1. monoclinic ZrO2(-111), hydroxylated with 2.3 nm⁻² terminal OH, 2.3 nm⁻² bridging OH and 2.3 nm⁻² H2O, reaction O-H* + SiH2(NEt2)2 → O-SiH2(NEt2)* + HNEt2 (first ligand exchange), surface cell area 1.33 nm²: r2SCAN+rVV10 (remark: the saddle covers only part of the step) TS distance between the H and N atoms that become bonded 1.02 Å, TS distance between the Si and O atoms that become bonded 1.64 Å, transition-state interatomic distance of the O–H bond broken in the reaction 3.90 Å, transition-state interatomic distance of the Si–N bond broken in the reaction 2.43 Å, lower bound on the imaginary frequency of the transition state 47 cm^-1
2. hydroxylated β-Ga2O3(010) with 5.8 terminal and 5.8 bridging OH/nm², reaction O-H* + Sn(iPr)(NMe2)3 → O-Sn(iPr)(NMe2)2* + HNMe2 (first ligand exchange), surface cell area 1.37 nm²: r2SCAN+rVV10 TS distance between the H and N atoms that become bonded 1.29 Å, TS distance between the Sn and O atoms that become bonded 2.52 Å, transition-state interatomic distance of the O–H bond broken in the reaction 1.21 Å, transition-state interatomic distance of the Sn–N bond broken in the reaction 2.16 Å, lower bound on the imaginary frequency of the transition state 940 cm^-1
3. hydroxylated α-cristobalite SiO2(101) (single silanols, 4.9 OH/nm²), reaction O-W(NtBu)2(NMe2)* + NH3 → O-W(NtBu)(NH2)(NHtBu)(NMe2)* (addition across a double bond; following O-H* + W(NtBu)2(NMe2)2 → O-W(NtBu)2(NMe2)* + HNMe2; the grafted W is bonded to one O of the surface), 1.63 nm² surface cell: r2SCAN+rVV10 saddle-point distance R(H···N) of the bond formed in the reaction 1.19 Å, saddle-point distance R(W···N) of the bond formed in the reaction 2.74 Å, saddle-point distance R(N···H) of the bond broken in the reaction 1.43 Å, lower bound on the imaginary frequency of the transition state 1063 cm^-1
4. β-Si3N4(0001) with NH2 at 6.0 × 10¹⁴ cm⁻² and NH at 6.0 × 10¹⁴ cm⁻², reaction N-Zr(NH2)2(NMe2)* + NH3 → N-Zr(NH2)3* + HNMe2 (co-reactant's ligand exchange; following N-H* + Zr(NMe2)4 → N-Zr(NMe2)3* + HNMe2 and then N-Zr(NMe2)3* + NH3 → N-Zr(NH2)(NMe2)2* + HNMe2 and then N-Zr(NH2)(NMe2)2* + NH3 → N-Zr(NH2)2(NMe2)* + HNMe2; the grafted Zr is bonded to one N, one NH and one NH2 of the surface), 1.50 nm² surface cell: r2SCAN+rVV10 saddle-point distance R(H···N) of the bond formed in the reaction 1.31 Å, saddle-point distance R(Zr···N) of the bond formed in the reaction 2.41 Å, saddle-point distance R(N···H) of the bond broken in the reaction 1.28 Å, saddle-point distance R(Zr···N) of the bond broken in the reaction 2.31 Å, lower bound on the imaginary frequency of the transition state 1068 cm^-1
5. (2×1)-reconstructed Si0.5Ge0.5(100) surface with each dimer atom capped by a single hydrogen atom, reaction Si-H* + Ti(NMe2)4 → Si-Ti(NMe2)3* + HNMe2 (ligand exchange on a hydrogen-ended surface), surface cell area 1.22 nm²: r2SCAN+rVV10 (remark: one random arrangement of the alloy; the saddle covers only part of the step) TS distance between the H and N atoms that become bonded 1.29 Å, TS distance between the Ti and Si atoms that become bonded 4.38 Å, transition-state interatomic distance of the Si–H bond broken in the reaction 1.85 Å, transition-state interatomic distance of the Ti–N bond broken in the reaction 2.03 Å, lower bound on the imaginary frequency of the transition state 816 cm^-1
6. monoclinic HfO2(-111), hydroxylated with 2.3 nm⁻² terminal OH, 2.3 nm⁻² bridging OH and 2.3 nm⁻² H2O, reaction O-H* + ZrCp(NMe2)3 → O-Zr(C5H5)(NMe2)2* + HNMe2 (first ligand exchange), surface cell area 1.31 nm²: r2SCAN+rVV10 TS distance between the H and N atoms that become bonded 2.28 Å, TS distance between the Zr and O atoms that become bonded 3.45 Å, transition-state interatomic distance of the O–H bond broken in the reaction 0.98 Å, transition-state interatomic distance of the Zr–N bond broken in the reaction 2.11 Å, lower bound on the imaginary frequency of the transition state 138 cm^-1
7. TiN(111) surface with every next-layer N site occupied by NH, reaction N-H* + Hf(NEtMe)4 → N-Hf(NEtMe)3* + HNEtMe (first ligand exchange), surface cell area 0.93 nm²: r2SCAN+rVV10 (remark: crowded by its periodic images) TS distance between the H and N atoms that become bonded 1.15 Å, TS distance between the Hf and N atoms that become bonded 3.26 Å, transition-state interatomic distance of the N–H bond broken in the reaction 1.47 Å, transition-state interatomic distance of the Hf–N bond broken in the reaction 2.20 Å, lower bound on the imaginary frequency of the transition state 41 cm^-1
8. hydroxylated rutile SnO2(110) with 4.7 on-top OH and 4.7 bridging OH per square nanometre, reaction O-H* + O-SnMe(NMe2)2* → (O)2SnMe(NMe2)* + HNMe2 (later ligand exchange; following O-H* + SnMe(NMe2)3 → O-SnMe(NMe2)2* + HNMe2; the grafted Sn is bonded to one O and one OH of the surface), surface cell area 1.29 nm²: r2SCAN+rVV10 (remark: sensitive to the slab's thickness) TS distance between the H and N atoms that become bonded 1.62 Å, transition-state interatomic distance of the O–H bond broken in the reaction 1.03 Å, transition-state interatomic distance of the Sn–N bond broken in the reaction 2.14 Å, lower bound on the imaginary frequency of the transition state 689 cm^-1